Simulation summary

crystal & symmetry & case & theory & remark & result \\
\hline
gallium(III) phosphide & - & Zn$_{\mathrm{Ga}}$-Zn$_{\mathrm{Ga}}$ complex, charge -1, spin 1/2, about C2v symmetry, nucleus: P with 3 Ga at 2.34 to 2.36 Å and 1 Zn at 2.39 Å, 3.82 Å from the atom with the most spin, mean of 2 alike & hybrid DFT (HSE06) & probably depends on the cell's size & Voronoi spin population of the atom 0.094 electrons; atomic s spin population ρ$_{s}$ (PAW sphere) 0.004 electrons; N$_{p}$↑ − N$_{p}$↓ in the atom's PAW sphere 0.058 electrons \\
HfSiO4 & I41/amd & Al on Si's site next to P on Si's site, charge +1, spin 1/2, about Cs symmetry, nucleus: Al with 4 O at 1.70 to 1.81 Å, part of the defect, 1.81 Å from the atom with the most spin & r2SCAN on HSE06 geometries & - & Voronoi spin population of the atom -0.009 electrons \\
4H-SiC & P63mc & Rh on Si's site, 4H polytype, charge 0, spin 1/2, on the hexagonal site of Si, about Cs symmetry, nucleus: Si with 4 C at 1.86 to 1.88 Å, 3.12 Å from the atom with the most spin & PBEsol on HSE06 geometries & - & Voronoi spin population of the atom 0.028 electrons \\
cubic yttria & Ia-3 & N$_{\mathrm{O}}$-Ca$_{\mathrm{Y}}$ complex, charge -1, spin 1/2, on the Y site with 6 O at a mean 2.28 Å, about C1 symmetry, nucleus: O with 4 Y at 2.26 to 2.31 Å, 3.0 Å from the atom with the most spin & r2SCAN on HSE06 geometries & - & Voronoi spin population of the atom 0.034 electrons \\
ordered Hf$_{0.5}$Zr$_{0.5}$O$_{2}$ & Pc & W$_{\mathrm{Hf}}$-La$_{\mathrm{Zr}}$ complex, polar orthorhombic phase, Hf and Zr in alternate (001) planes, charge -2, spin 3/2, about C1 symmetry, nucleus: W with 6 O at 2.05 to 2.21 Å, part of the defect and with the most spin & DD-PBE0 on HSE06 geometries & - & Voronoi spin population of the atom 2.122 electrons \\
anatase titania & I4$_{1}$/amd & Y$_{\mathrm{Ti}}$-N$_{\mathrm{O}}$ complex, charge +1, spin 1/2, about Cs symmetry, nucleus: O with 3 Ti at 1.91 to 1.99 Å, 2.7 Å from the atom with the most spin, mean of 2 alike & r2SCAN on HSE06 geometries & - & Voronoi spin population of the atom 0.018 electrons \\
corundum (aluminum oxide) & - & O$_{\mathrm{i}}$-La$_{\mathrm{Al}}$ complex, charge +2, spin 1, about C1 symmetry, nucleus: La with 11 O at 2.11 to 3.06 Å, part of the defect, 4.18 Å from the atom with the most spin & PBEsol on HSE06 geometries & - & Voronoi spin population of the atom 0.033 electrons \\
monoclinic hafnia & P2$_{1}$/c & W$_{\mathrm{Hf}}$-Sn$_{\mathrm{Hf}}$ complex, charge -1, spin 1/2, about C1 symmetry, nucleus: W with 7 O at 2.03 to 2.18 Å, part of the defect and with the most spin & DD-PBE0 on HSE06 geometries & this charge is never the stable one; may be spin-contaminated & Voronoi spin population of the atom 1.441 electrons \\
monoclinic ZrO2 & P21/c & F on O's site next to Nb on Zr's site, charge +1, spin 1/2, on the O site with 3 Zr at a mean 2.09 Å, about C1 symmetry, nucleus: Nb with 6 O at 1.99 to 2.22 Å and 1 F at 2.23 Å, part of the defect and with the most spin & r2SCAN on HSE06 geometries & - & Voronoi spin population of the atom 0.763 electrons \\
germanium & - & V$_{\mathrm{Ge}}$-C$_{\mathrm{Ge}}$ complex, at the measured lattice, charge -2, spin 1, about Cs symmetry, nucleus: Ge with 1 C at 1.99 Å and 3 Ge at 2.48 to 2.51 Å, 1.99 Å from the atom with the most spin, mean of 3 alike & DD-PBE0 on HSE06 geometries & - & Voronoi spin population of the atom -0.001 electrons \\
A-lanthana & - & Sr$_{\mathrm{La}}$-Al$_{\mathrm{La}}$ complex, charge 0, spin 1/2, about C1 symmetry, nucleus: La with 7 O at 2.35 to 2.76 Å, 2.75 Å from the atom with the most spin & DD-PBE0 on HSE06 geometries & a lower, rearranged state exists & Voronoi spin population of the atom -0.006 electrons \\
β-silicon nitride & - & Nb$_{\mathrm{Si}}$ defect, charge -1, spin 1, about Cs symmetry, nucleus: Si with 4 N at 1.67 to 1.76 Å, 3.02 Å from the atom with the most spin, mean of 2 alike & hybrid DFT (HSE06) & - & Voronoi spin population of the atom 0.034 electrons; atomic s spin population ρ$_{s}$ (PAW sphere) 0.002 electrons; N$_{p}$↑ − N$_{p}$↓ in the atom's PAW sphere 0.004 electrons; integrated d spin density inside the atomic PAW sphere 0.007 electrons \\
gallium(III) nitride & - & W$_{\mathrm{i}}$ defect, charge +1, spin 1/2, about Cs symmetry, nucleus: Ga with 4 N at 1.93 to 1.96 Å, 4.01 Å from the atom with the most spin, mean of 2 alike & PBEsol on HSE06 geometries & - & Voronoi spin population of the atom 0.003 electrons \\
aluminum nitride & - & Si$_{\mathrm{Al}}$-Hf$_{\mathrm{Al}}$ complex, charge +1, spin 1/2, about C1 symmetry, nucleus: Si with 4 N at 1.73 to 1.78 Å, part of the defect, 3.25 Å from the atom with the most spin & DD-PBE0 on HSE06 geometries & sensitive to the k-mesh & Voronoi spin population of the atom 0.018 electrons \\
gallium(III) arsenide & - & Ag$_{\mathrm{Ga}}$ defect, charge -1, spin 1/2, about C1 symmetry, nucleus: As with 4 Ga at 2.46 to 2.47 Å, 3.96 Å from the atom with the most spin & hybrid DFT (HSE06) & sensitive to the k-mesh & Voronoi spin population of the atom 0.043 electrons; atomic s spin population ρ$_{s}$ (PAW sphere) 0.002 electrons; N$_{p}$↑ − N$_{p}$↓ in the atom's PAW sphere 0.025 electrons \\
C & Fd-3m & Mg on C's site next to Sn on C's site, charge +2, spin 1, about C3v symmetry, nucleus: Sn with 6 C at 2.01 to 2.29 Å and 1 Mg at 2.25 Å, part of the defect, 2.01 Å from the atom with the most spin & DD-PBE0 on HSE06 geometries & probably depends on the cell's size & Voronoi spin population of the atom 0.018 electrons \\
diamond cubic Si & Fd-3m & Bi on Si's site next to interstitial N, charge +1, spin 1/2, about Cs symmetry, nucleus: Si with 4 Si at 2.36 Å, 9.56 Å from the atom with the most spin & r2SCAN on HSE06 geometries & sensitive to the k-mesh & Voronoi spin population of the atom 0.019 electrons \\
rutile SnO2 & P42/mnm & Rh on Sn's site, charge 0, spin 1/2, about D2h symmetry, nucleus: Sn with 6 O at 2.06 to 2.07 Å, 3.18 Å from the atom with the most spin, mean of 2 alike & r2SCAN on HSE06 geometries & - & Voronoi spin population of the atom -0.001 electrons \\
indium(III) phosphide & - & In$_{\mathrm{P}}$ defect, charge +2, spin 1, about C3v symmetry, nucleus: P with 4 In at 2.52 to 2.57 Å, 4.3 Å from the atom with the most spin, mean of 6 alike & r2SCAN on HSE06 geometries & the ground state is unsure & Voronoi spin population of the atom 0.064 electrons \\
Si2N2O & Cmc21 & Cr on Si's site, charge +1, spin 1/2, about C1 symmetry, nucleus: Si with 1 O at 1.61 Å and 3 N at 1.71 to 1.76 Å, 2.97 Å from the atom with the most spin & DD-PBE0 on HSE06 geometries & - & Voronoi spin population of the atom 0.004 electrons \\
zinc-blende Si$_{0.5}$Ge$_{0.5}$ & - & vanadium interstitial defect, an ordered alloy, charge +2, spin 3/2, about Td symmetry, nucleus: Si with 4 Ge at 2.39 to 2.47 Å and 1 V at 2.51 Å, 2.51 Å from the atom with the most spin, mean of 4 alike & PBEsol on HSE06 geometries & - & Voronoi spin population of the atom 0.043 electrons \\
α-quartz silicon dioxide & P3$_{2}$21 & Zr$_{\mathrm{Si}}$-P$_{\mathrm{Si}}$ complex, charge 0, spin 1/2, about C1 symmetry, nucleus: Si with 4 O at 1.61 to 1.63 Å, 3.02 Å from the atom with the most spin & PBEsol on HSE06 geometries & this charge is never the stable one & Voronoi spin population of the atom 0.014 electrons \\